[r²SCAN+D3(BJ)] InAl₄GaN₆ (#8): conduction-band effective mass = 0.29 m₀
[DFT (PBEsol)] RbSr₂TaO₅ (#71): conduction-band effective mass = 1.40 m₀
[TASK] MgAg₂GeO₄ (#82): conduction-band effective mass = 0.36 m₀
[DFT (PBEsol)] Al5P3As2 (Imm2) (remark: doubtful): conduction-band effective mass = 0.33 m₀
[DFT (r2SCAN)] Sn2Ge2SSe3 (Pm) (remark: doubtful): conduction-band effective mass = 0.37 m₀
[rMS-RPBEl] Sr₂AuP (#225): conduction-band effective mass = 0.17 m₀
[hybrid DFT (HSE06)] Al₅AsSb₄ (#160): conduction-band effective mass = 0.15 m₀
[DFT (PBEsol)] Li2AlBSe4 (I-4): conduction-band effective mass = 0.42 m₀
[HSEsol] InAl7N5P3 (Pm): conduction-band effective mass = 0.32 m₀
[DFT (PBEsol)] Ca₂Ga₄Se₇S (#6): conduction-band effective mass = 0.36 m₀
[r²SCAN+SOC] Fr₂CaZnI₆ (#164) (remark: doubtful): conduction-band effective mass = 0.55 m₀
[DFT (r2SCAN)] Sc₄GaAlN₆ (#38): conduction-band effective mass = 0.34 m₀
[DFT (PBEsol)] Ca₂PdO₄ (#65): conduction-band effective mass = 1.31 m₀
[r²SCAN+D3(BJ)] Cu₂Bi₂O₂SSe (#99): conduction-band effective mass = 0.27 m₀
[DFT-LDA] Ga₂Al₂N₃P (#35) (remark: doubtful: the gap is so narrow that the bands may be inverted): conduction-band effective mass = 0.27 m₀
[MS-B86bl] BeZnCd2SeTe3 (Amm2): conduction-band effective mass = 0.12 m₀
[hybrid DFT (HSE06)] SnPb4SeTe4 (C2/m) (remark: doubtful): conduction-band effective mass = 0.14 m₀
[DFT-LDA] BAl₃P₃As (#6) (remark: doubtful): conduction-band effective mass = 0.32 m₀
[DFT (r2SCAN)] LiTiNO (#59) (remark: doubtful): conduction-band effective mass = 0.91 m₀
[r²SCAN+D3(BJ)-ATM] Sr₃CaS₂O₂ (#65): conduction-band effective mass = 0.43 m₀
[DFT (PBEsol)] Na₄SiCN₄ (#12): conduction-band effective mass = 0.58 m₀
[HSE03] Cu2CaSnSe3S (Cm): conduction-band effective mass = 0.20 m₀
[r²SCAN+D3(BJ)] GaZn₂SbSO₅ (#1): conduction-band effective mass = 0.20 m₀
[TPSS] Li2MgPbSe3S (P1) (remark: doubtful): conduction-band effective mass = 0.33 m₀
[DFT (r2SCAN)] LiNbRhGa (#216): conduction-band effective mass = 0.29 m₀
[DFT (PBEsol)] Li2Nb2Se3S (P3m1): conduction-band effective mass = 0.50 m₀
[DFT-LDA] PbHg₂MgTe₄ (#82) (remark: doubtful): conduction-band effective mass = 0.38 m₀
[DFT (r2SCAN)] Li₂Ga₂SeSTe₂ (#1) (remark: doubtful): conduction-band effective mass = 0.30 m₀
[r²SCAN+D3(BJ)-ATM] Ag₂Zn₂AlInSe₆ (#1): conduction-band effective mass = 0.12 m₀
[DFT (r2SCAN)] BaGeF₄ (#38): conduction-band effective mass = 0.66 m₀
[HSEsol+SOC] CaGeF₆ (#148): conduction-band effective mass = 0.63 m₀
[DFT (r2SCAN)] Ga₄Se₇S (#1): conduction-band effective mass = 0.26 m₀